Computed values

formula; case; theory; remark; polar displacement parallel to a averaged over titanium sites [Å]; avg. Ti polar shift ∥ b [Å]; mean Ti polar displacement along the c axis [Å]
TiO2 (anatase, 16 f.u.) with B on 1 of the Ti sites and F on 1 of the O sites; energetically preferred among sampled configurations, mechanically free, P1 structure, axes a ≤ b of the anatase parent cell; DFT (PBEsol); "not checked against measurements; includes local shifts around the defects"; 0.006; 0.006; 0.017